When the reaction CH3* + H* → CH4(g) (recombinative desorption) at neighbouring atoms of two dimers in one row (Ge-CH3 and Ge-H) on Ge(001) 2×1 surface without co-adsorbates (2.56 nm² supercell) is calculated with r2SCAN+rVV10, the d(C–H) at the TS (bond formed) is 1.44 Å, the d(Ge–C) at the TS (bond cleaved) is 2.24 Å, the d(Ge–H) at the TS (bond cleaved) is 1.90 Å and the lower bound on ν_imag at the transition state is 1305 cm⁻¹.